Computed values

1. triclinic TlMnIn2O6 [P1]: r²SCAN+U electron effective mass 0.25 m0